Calculated properties

* Al(CH3)3 adsorbed on Ru(10-15) precovered with 1.8 acac per nm², 1.69 nm² cell, acac: acetylacetonate: optB88-vdW//rev-vdW-DF2 (remark: the same calculation in rev-vdW-DF2 missed its lab check on clean surfaces; an adsorbed state may be short-lived; it may split as it lands; the clean surface's cell may differ in width) coverage-induced change in adsorption energy from the clean surface (positive if weaker) 0.03 eV
* cassiterite (tin dioxide), Fe(Sn), defect charge -1, spin moment 5 μB, concentration 1·10²⁰ cm⁻³, RTA solution at T = 300 K, neglecting scattering by free electrons and holes: HSE06 (partly with r²SCAN force constants) + T-matrix and Boltzmann transport (remark: the same calculation in r2SCAN missed its lab check on dopants that give free carriers; the defect's scattering is probably a little low; leaves out scattering by the defect's spin or reorientation) phonon frequency at 50% cumulative lattice thermal conductivity 2.9 THz, phonon MFP Λ at κ_cum/κL = 50% 81 nm
* Ge(111), with one H on each top Ge atom, etch step (*Ge)GeH3 + HF(g) → *GeH + GeH3F(g) (HF breaking the last Ge-Ge back bond), 1.25 nm² cell: r²SCAN+rVV10 (remark: not checked against measurements) reactant adsorption energy (negative if bound) -0.18 eV, reaction energy from separated reactants to separated products 0.11 eV, energy of the adsorbed products relative to the separated reactants -0.05 eV, desorption energy E_des of the volatile product 0.16 eV
* beta-silicon nitride, P(Si)-P(Si) complex, net magnetization 1 μB (q = +1), 0 μB (q = 0), metastable geometry for q = 0: r2SCAN (remark: one charge is never the lowest (negative U); this method missed its lab check) ε(+/0) − Ev 2.51 eV, Ec − ε(+/0) 2.48 eV
* MoSe₂ (2H polytype, P63/mmc) containing 6.7×10²⁰ Sb atoms per cm³ on 2.08% of its Se lattice sites, layered bulk crystal, periodic neutral dopants, pristine r2SCAN+rVV10 cell, no SOC: LAK on r²SCAN+rVV10 geometries (remark: not checked against measurements; the sampled k-points may miss some valleys) hole Fermi energy measured down from the top of the valence band 0.237 eV, CBM position above EF 1.243 eV
* rutile titanium dioxide, Tc(Ti), charge 0, spin 3/2, about D2h symmetry, nucleus: O with 2 Ti at 1.95 Å and 1 Tc at 2.00 Å, 2.0 Å from the atom with the most spin, mean of 2 alike: HSE06 net p-electron spin within the atom's projector augmented-wave sphere 0.023 electrons
* V_O complex with 2 N replacing 2 neighboring O, near the a-Al₂O₃/a-InGaZnO₄ interface, a-Al₂O₃ side of interface 2, d = 0.4 Å: HISS (remark: one site in one model; involves a charge at which two N have bonded as N2 or its anion; includes a wider rearrangement of the stack; an unsure charge correction; the same calculation in HSE06 missed its lab check) (+6/+5) charge transition level above the a-InGaZnO₄ VBM 2.46 eV, (+5/+3) charge transition level above the a-InGaZnO₄ VBM 2.53 eV
* the aqueous cleavage of the Ga-As bond of GaCl2(H2O)-AsH2 (a cluster model of GaAs) by OH⁻, 3 further explicit waters, etchant at 1 mol/L, hydrolysis: PBE0-D3(BJ)/SMD//B3LYP-D4 (remark: this method missed its lab check; includes the metal's uptake of water; the metal may hold too few waters) ΔG(TS1) vs. separated reactants (Ga-O forms, Ga-As breaks, 25 °C) 45.0 kJ/mol, Gibbs energy of the intermediate relative to the separated reactants, with the bond broken and no new group other than water on the metal, 25 °C 24.7 kJ/mol
* amorphous SiO₂ slab bearing 4.1 OH per square nanometer of surface, band of the O-H stretch of hydrogen-bonded OH bonded to Si (the lower in wavenumber of 2 such; one mode per cell) at the reacting site before the step O-H* + (O)2Hf(C5H5)(NMe2)* → (O)3Hf(C5H5)* + HNMe2 (earlier: HfCp(NMe2)3 binds at O-H and loses NMe2 as HNMe2, then the grafted group loses NMe2 as HNMe2 to another O-H), lateral cell size 1.5 nm²: r²SCAN+rVV10 (remark: such values missed their lab check in r2SCAN+rVV10; one small patch, and a learned potential made the glass; rough for a hydrogen-bonded group) anharmonic wavenumber estimated from a Morse potential 3156 cm^-1
* Sc in place of Ga at the 180° domain wall on (11-20) in wurtzite GaN, the armchair inversion boundary, charge 0, one defect per 114 Å² of wall: r²SCAN+rVV10 (remark: not checked against measurements) binding energy of the defect to the domain wall, positive for attraction 0.122 eV, abs(ΔE) between the two domains 0.000 eV
* wurtzite GaN in P63mc, Sc on Ga's site next to interstitial F, net spin 1 μB at charge 0 and 0 μB at charge -1: DD-r²SCAN (remark: one charge is never the lowest (negative U); such values missed their lab check) vertical optical emission energy, conduction band to defect, charge 0 before capture 0.89 eV, vertical photoionization energy for hole emission from charge state 0 2.81 eV
* amorphous In-Ga mixed oxide with a molar In-to-Ga ratio of 1:2, O atom (bonded to 1 In and 2 Ga; 2.42 Å from the defect) at an O vacancy with one H 4.3 Å away (charge +1; as H on metal; the missing O was bonded to 1 In and 2 Ga; the metals nearest to the vacant site are Ga at 1.9 Å, In at 2.0 Å, Ga at 2.3 Å, In at 2.9 Å and Ga at 3.5 Å): r2SCAN (remark: not checked against measurements; a learned potential made the glass; without the cell's charged background, about 0.2 eV higher per unit of positive charge; with the core hole its sign may differ) ΔEB(O 1s, initial state) with respect to the pristine-film O average 0.34 eV, initial-state O 1s core-level binding energy shift relative to the same atom in the defect-free structure -0.01 eV
* hydroxylated β-Ga₂O₃(010) with 5.8 terminal and 5.8 bridging OH/nm², reaction O-GaEt2* + H2O2 → O-GaEt(OEt)* + H2O (oxidant's insertion; following O-H* + GaEt3 → O-GaEt2* + C2H6; the grafted Ga is bonded to one O and one OH of the surface), 1.37 nm² slab cell: transition-state theory on rev-vdW-DF2//r²SCAN+rVV10 (remark: not checked against measurements; a higher saddle may lie on the way; a lower path may exist; a structure isn't fully relaxed; the barrier may be largely the molecule's release from another site) log10(rate/s⁻¹) per free site from the gas at 1 Torr, 200 °C 0.3, log10(rate/s⁻¹) per free site from the gas at 1 Torr, 300 °C 0.5, log10(rate/s⁻¹) per free site from the gas at 1 Torr, 400 °C 0.6, log10 of the surface reaction rate constant in s⁻¹, starting from the adsorbed state, at 100 °C -0.3, log10 of the surface reaction rate constant in s⁻¹, starting from the adsorbed state, at 200 °C 2.6, log10 of the surface reaction rate constant in s⁻¹, starting from the adsorbed state, at 300 °C 4.5
* amorphous indium gallium zinc oxide with an atomic ratio of In:Ga:Zn = 5:1:6, O atom (bonded to 1 In and 3 Zn at 1.89 to 2.12 Å), defect-free, melt-quenched sample 7: LAK on r²SCAN geometries (remark: such values missed their lab check; a learned potential made the glass) ¹⁷O QCC (C_Q) 3.00 MHz
* SiH₃(NiPr₂) on hydroxylated w-ZnO(0001) with 5.6 bridge-bonded OH per nm², non-dissociative adsorption, θ = 0.92 nm⁻²: HSE06-D3//r²SCAN+rVV10 (remark: not checked against measurements; the slab has an unscreened polarization field; at best metastable, as a reacted form is lower in r2SCAN+rVV10; a bond of the surface opens) E_ads (negative for stable adsorption) -1.65 eV
* gaseous POCl2, name: dichlorooxophosphorus: binary-encounter-Bethe (BEB) theory on G0W0 levels//ωB97X-D3(BJ) (remark: not checked against measurements) Maxwellian electron-impact ionization rate coefficient at Te = 2 eV 1.4e-16 m³/s, Maxwellian electron-impact ionization rate coefficient at Te = 3 eV 1.5e-15 m³/s, Maxwellian electron-impact ionization rate coefficient at Te = 5 eV 1.2e-14 m³/s, Maxwellian electron-impact ionization rate coefficient at Te = 10 eV 6.9e-14 m³/s